cubic AlSb, -3% uniaxial strain along [111] | GLLB-SC | calculated minimum direct band gap 2.130 eV [observed: unstrained AlSb (zincblende, F-43m): smallest direct gap = 2.22 eV (298 K, electroreflectance)]